formula & symmetry & case & theory & remark & result \\
\hline
titanium monosilicide & Pnma, #62 & Ti lattice sites left vacant at random, concentration 6% on the titanium sublattice, 3.1 per 100 sites overall & GGA-PBEsol & - & root-mean-square displacement of the atoms from their lattice sites 0.06 Å; largest principal strain against the perfect crystal at equal volume (in any cell, uncertain by up to 2 points) 0.5 % \\
nickel monosilicide & Pnma, #62 & randomly distributed substitutional B on Si sites, concentration 6% on the silicon sublattice, 3.1 per 100 sites overall & GGA-PBEsol & - & root-mean-square displacement of the atoms from their lattice sites 0.09 Å; largest principal strain against the perfect crystal at equal volume (in any cell, uncertain by up to 2 points) 2.1 % \\
copper & Fm-3m, #225 & randomly distributed substitutional P on Cu sites, 5.8 defects per 100 lattice sites & GGA-PBEsol & - & root-mean-square displacement of the atoms from their lattice sites 0.05 Å; largest principal strain against the perfect crystal at equal volume (in any cell, uncertain by up to 2 points) 0.3 % \\
copper dialuminide & I4/mcm, #140 & randomly distributed N interstitials, 11.9 defects per 100 lattice sites & GGA-PBEsol & a cell changed shape, which a film might not allow & root-mean-square displacement of the atoms from their lattice sites 0.11 Å; largest principal strain against the perfect crystal at equal volume (in any cell, uncertain by up to 2 points) 3.3 %; mean number of Al neighbors of an interstitial 4 \\
TaN & P-6m2 & randomly placed C atoms on N sites, 11.8 per 100 lattice sites, or 24% of the N sites & GGA-PBEsol & - & root-mean-square displacement of the atoms from their lattice sites 0.02 Å; largest principal strain against the perfect crystal at equal volume (in any cell, uncertain by up to 2 points) 0.8 % \\
zirconium disilicide & Cmcm, #63 & antisite mixing between the sublattices, long-range order parameter S = 0.89, with 1 fully ordered and 0 fully disordered & GGA-PBEsol & - & root-mean-square displacement of the atoms from their lattice sites 0.27 Å; largest principal strain against the perfect crystal at equal volume (in any cell, uncertain by up to 2 points) 1.3 % \\
TiC & Fm-3m & randomly placed Cl atoms on C sites, 5.8 per 100 lattice sites, or 12% of the C sites & GGA-PBEsol & - & root-mean-square displacement of the atoms from their lattice sites 0.14 Å; largest principal strain against the perfect crystal at equal volume (in any cell, uncertain by up to 2 points) 0.4 % \\
ruthenium aluminide & Pm-3m, #221 & randomly distributed C interstitials, 6.1 defects per 100 lattice sites & GGA-PBEsol & - & root-mean-square displacement of the atoms from their lattice sites 0.18 Å; largest principal strain against the perfect crystal at equal volume (in any cell, uncertain by up to 2 points) 1.1 %; mean number of Al neighbors of an interstitial 2; mean number of Ru neighbors of an interstitial 4 \\
scandium trialuminide & Pm-3m, #221 & antisite mixing between the sublattices, long-range order parameter S = 0.74, with 1 fully ordered and 0 fully disordered & GGA-PBEsol & - & root-mean-square displacement of the atoms from their lattice sites 0.07 Å; largest principal strain against the perfect crystal at equal volume (in any cell, uncertain by up to 2 points) 0.3 % \\
WSi2 & I4/mmm & antisite disorder, long-range order parameter 0.50, where 1 is ordered and 0 random & GGA-PBEsol & the lattice partly rebuilt itself on relaxing; a cell changed shape, which a film might not allow & root-mean-square displacement of the atoms from their lattice sites 0.48 Å; largest principal strain against the perfect crystal at equal volume (in any cell, uncertain by up to 2 points) 4.3 % \\
titanium nitride & Fm-3m, #225 & randomly distributed substitutional C on N sites, concentration 12% on the nitrogen sublattice, 5.8 per 100 sites overall & GGA-PBEsol & - & root-mean-square displacement of the atoms from their lattice sites 0.01 Å; largest principal strain against the perfect crystal at equal volume (in any cell, uncertain by up to 2 points) 0.2 % \\
trimolybdenum silicide & Pm-3n, #223 & Mo lattice sites left vacant at random, concentration 8% on the molybdenum sublattice, 6.2 per 100 sites overall & GGA-PBEsol & - & root-mean-square displacement of the atoms from their lattice sites 0.08 Å; largest principal strain against the perfect crystal at equal volume (in any cell, uncertain by up to 2 points) 0.8 % \\
titanium disilicide & Fddd, #70 & Ti lattice sites left vacant at random, concentration 36% on the titanium sublattice, 11.9 per 100 sites overall & GGA-PBEsol & - & root-mean-square displacement of the atoms from their lattice sites 0.25 Å; largest principal strain against the perfect crystal at equal volume (in any cell, uncertain by up to 2 points) 2.1 % \\
Al3Nb & I4/mmm & randomly placed Al vacancies, D022 structure, 6.2 per 100 lattice sites, or 8% of the Al sites & GGA-PBEsol & - & root-mean-square displacement of the atoms from their lattice sites 0.12 Å; largest principal strain against the perfect crystal at equal volume (in any cell, uncertain by up to 2 points) 1.8 % \\
molybdenum disilicide & I4/mmm, #139 & Mo lattice sites left vacant at random, concentration 17% on the molybdenum sublattice, 5.8 per 100 sites overall & GGA-PBEsol & - & root-mean-square displacement of the atoms from their lattice sites 0.10 Å; largest principal strain against the perfect crystal at equal volume (in any cell, uncertain by up to 2 points) 1.0 % \\
Pd2Si & P-62m & randomly placed Si vacancies, 12.2 per 100 lattice sites, or 37% of the Si sites & GGA-PBEsol & part may come from the host's own distortion; the lattice partly rebuilt itself on relaxing; a cell changed shape, which a film might not allow & root-mean-square displacement of the atoms from their lattice sites 0.70 Å; largest principal strain against the perfect crystal at equal volume (in any cell, uncertain by up to 2 points) 11.1 % \\